CaCo$_5$Zn$_7$ (space group Imm2)
functional: r²SCAN
number of electrons in occupied 3d states per Co atom: 7.9
Co 3d-band center vs. E$_F$ (occupied states): -2.29 eV
number of electrons in occupied 3d states per Zn atom: 10
Zn 3d-band center vs. E$_F$ (occupied states): -7.49 eV

SrRu2Ga2C (space group P4/mmm), 99Ru Mössbauer spectrum
functional: r²SCAN
Ru isomer shift relative to Ru metal: -0.37 mm/s
Mössbauer quadrupole coupling of ruthenium: -0.37 mm/s
electric field gradient V$_{zz}$ at Ru: -4.72 ×10²¹ V/m²
asymmetry parameter of the electric field gradient at Ru: 0.70

V$_7$Ru (space group I4/mmm)
functional: r²SCAN
remark: metallic, and in good metals electrons carry most of the heat
bulk/shear modulus ratio: 4.33
v$_l$: 6.26 km s⁻¹
speed of sound (transverse waves): 2.63 km s⁻¹
Debye sound velocity v$_D$: 2.97 km s⁻¹
θ$_{Debye}$: 375 K
lower limit of lattice thermal conductivity: 1.1 W/m-K

Cs$_2$SnS$_2$ (space group P2$_1$/c)
functional: r2SCAN+rVV10
number of electrons in occupied 5p states per Cs atom: 5.9
occupied Cs 5p band center relative to the valence band maximum: -8.81 eV
number of electrons in occupied 5s states per Sn atom: 1.6
occupied Sn 5s band center relative to the valence band maximum: -5.89 eV
number of electrons in occupied 5p states per Sn atom: 2.1
number of electrons in occupied 3p states per S atom: 5.0

Hf3ZrRh2 (space group P4mm)
functional: r²SCAN
L*: 80
a* value: -5
CIELAB b*: 6
C*: 7

LiNpZrSe$_4$ (space group Imma)
functional: r2SCAN+rVV10
size of the spin moment per neptunium atom with spin-orbit interaction included: 3.47 μ_B
net spin moment μ$_S$ from a spin-orbit calculation: 3.86 μB per formula unit

Ti$_4$N$_5$ (space group I4/m)
functional: r²SCAN
N(E$_F$): 0.22 per eV per atom

La$_3$AlO$_6$ (space group Cmc2$_1$)
functional: r²SCAN
electron DOS effective mass: 2.2 m_e
N$_c$ at 300 K: 8.4e+19 cm⁻³
energy separation to the next conduction band: 0.18 eV
hole effective mass m$_p$*: 3.2 m_e
hole density-of-states effective mass: 5.6 m_e
300 K effective density of valence-band states N$_V$: 3.4e+20 cm⁻³

HfZr2PdCu2Al3 (space group Amm2)
functional: r²SCAN
K$_0$: 140 GPa

CsVF3 (space group Pm-3m)
functional: HSE
calculated min. direct gap: 5.01 eV

Np$_2$H$_2$Br$_3$Cl (space group P3m1)
functional: HSE
calculated band gap: 3.0 eV

SrLa$_3$NiCoO$_8$ (space group Pm)
functional: r2SCAN+U
electron DOS effective mass: 4.5 m_e
N$_c$ at 300 K: 2.4e+20 cm⁻³
splitting between the lowest CB and the next like-spin CB: 1.15 eV
hole effective mass m$_p$*: 4.0 m_e
hole density-of-states effective mass: 6.2 m_e
300 K effective density of valence-band states N$_V$: 3.8e+20 cm⁻³